Simulation summary

compound & space group & system & functional & remark & result \\
\hline
ordered SrZr0.5Ti0.5O3 & No. 12 & - & HSE & - & theoretical band gap 4.17 eV \\
NiSi2Ti & No. 129 & - & GGA-PBEsol & - & volume 13.0 Å³ per atom \\
Hg6S2Se5Zn & No. 160 & - & r²SCAN & - & lowest optical phonon at the zone centre (negative if imaginary) 13.54 cm⁻¹ \\
La4Ru4Si3Ge & I4mm & - & PET-MAD-S 1.6 (machine-learned potential) & without LO-TO splitting & top optical phonon 323 cm⁻¹ \\
Cd3Zn4Se7 & R3m & +2% biaxial strain in the (0001) plane, other dimensions held & MACE-MPA-0+D3(BJ) (machine-learned potential) & - & lowest optical phonon at the zone centre (negative if imaginary) 19.69 cm⁻¹ \\
Hf4Si4TaTi & No. 83 & - & SCAN+rVV10 & - & density of states within about 0.4 eV of the Fermi level 0.582 states/eV per atom \\
V2W3CN4 & P3m1 & - & GGA-PBEsol & - & lowest optical phonon at the zone centre (negative if imaginary) 87.03 cm⁻¹; resistivity from phonons at 300 K (in the basal plane) 22.54 μΩ cm; resistivity from phonons at 300 K (along c) 23.65 μΩ cm; electron-phonon coupling constant λ 0.480; electrons' mean free path at 300 K 6.045 nm \\
titanium orthosilicate & No. 30 & - & r²SCAN & - & lowest optical phonon at the zone centre (negative if imaginary) 177.8 cm⁻¹; mean lattice thermal conductivity at 300 K 10.04 W/(m K); mean lattice thermal conductivity at 300 K with a single isotope of each element 10.09 W/(m K) \\
Hf3SSe4Te & No. 156 & - & HSE06+D3(BJ) & - & lowest optical phonon at the zone centre (negative if imaginary) 23.56 cm⁻¹ \\
BaAl2C2 & P-3m1 & - & GGA-PBEsol & - & energy of formation 0.00 eV per atom \\
ordered PbSe0.8Te0.2 & No. 12 & +0.75% uniaxial strain along [001] & SevenNet-0 (machine-learned potential) & - & energy relative to the unstrained cell 0.164 meV/atom; uniaxial stress, positive in tension 0.222 GPa \\
AlTe & Fm-3m & +1.5% uniaxial strain along [001] & r²SCAN & without LO-TO splitting & top optical phonon 134 cm⁻¹ \\
Al3As5BGa & No. 44 & - & HSE & - & theoretical smallest direct gap 1.553 eV \\
3C-silicon carbide & - & +1% biaxial strain in the (110) plane & r²SCAN & - & energy relative to the unstrained cell 3.727 meV/atom; mean in-plane stress, positive in tension 5.686 GPa \\
Fe2BiSbO8 & Immm & - & SevenNet-l3i5 (machine-learned potential) & not the ground state & volume 12.1 Å³ per atom \\
Cu2STe & R3m & - & HSE & doubtful: it relaxed to a cell whose proportions differ from the given one's by over 8% & density of states within about 0.2 eV of the Fermi level 0.500 states/eV per atom; mean Fermi velocity 6.612 10⁵ m/s \\